Computed values

When Hg₂KRb₃F₉ [P3̄m1] is calculated with DFT (r2SCAN), the closest Hg–F contact distance is 2.17 Å, the closest K–F contact distance is 2.46 Å and the closest Rb–F contact distance is 3.14 Å.

When SnLiCsSe₂ [C2/m] is calculated with r2SCAN+rVV10, the closest Li–Se contact distance is 2.52 Å, the closest Sn–Se contact distance is 2.61 Å and the closest Cs–Se contact distance is 3.57 Å.

When ReCl₅ [P2₁/c] is calculated with r2SCAN+rVV10, the closest Re–Cl contact distance is 2.23 Å.

When Sr3N2 [R-3] is calculated with DFT (r2SCAN), the closest Sr–N contact distance is 2.55 Å.

We ran DFT (r2SCAN) on HfMoFe4 [F-43m] and found that its first-neighbor distance r(Fe–Fe) is 2.43 Å, its closest Hf–Fe contact distance is 2.87 Å and its closest Mo–Fe contact distance is 2.87 Å.

When Li2SrOs2O7 [I4/mmm] is calculated with DFT (r2SCAN), the closest Os–O contact distance is 1.88 Å, the closest Li–O contact distance is 2.01 Å and the closest Sr–O contact distance is 2.73 Å.

When PuMnTl₂Cl₈ [P2/m] is calculated with r2SCAN+U+rVV10, the closest Mn–Cl contact distance is 2.39 Å, the closest Pu–Cl contact distance is 2.58 Å and the closest Tl–Cl contact distance is 3.07 Å.

We ran DFT (r2SCAN) on AgCu₄Mg [F4̄3m] and found that its first-neighbor distance r(Cu–Cu) is 2.44 Å, its closest Cu–Ag contact distance is 2.86 Å and its closest Mg–Cu contact distance is 2.86 Å.

We ran DFT (r2SCAN) on Zn3B7O13Cl [R3c] and found that its closest B–O contact distance is 1.37 Å, its closest Zn–O contact distance is 2.01 Å and its closest Zn–Cl contact distance is 2.49 Å.

When Pu₂RbCl₅ [I4/mcm] is calculated with r2SCAN+rVV10, the closest Pu–Cl contact distance is 2.87 Å and the closest Rb–Cl contact distance is 3.37 Å.

When YTl₅F₈ [I4̄] is calculated with DFT (r2SCAN), the closest Y–F contact distance is 2.28 Å and the closest Tl–F contact distance is 2.53 Å.

We ran DFT (r2SCAN) on IrY₆S₄ [Cmcm] and found that its closest Y–S contact distance is 2.72 Å and its closest Y–Ir contact distance is 2.77 Å.

When AuLa₂Si [Amm2] is calculated with DFT (r2SCAN), the closest Au–Si contact distance is 2.81 Å, the closest La–Au contact distance is 3.19 Å and the closest La–Si contact distance is 3.19 Å.

When SrCaBi2 [P4/mmm] is calculated with r2SCAN+rVV10, the closest Ca–Bi contact distance is 3.49 Å and the closest Sr–Bi contact distance is 3.49 Å.

We ran r2SCAN+rVV10 on Bi₂Sr₃ [R3̄c] and found that its closest Sr–Bi contact distance is 3.30 Å.

When Cs2Rb2IrO4 [C2/m] is calculated with DFT (r2SCAN), the closest Ir–O contact distance is 1.92 Å, the closest Rb–O contact distance is 2.77 Å and the closest Cs–O contact distance is 3.01 Å.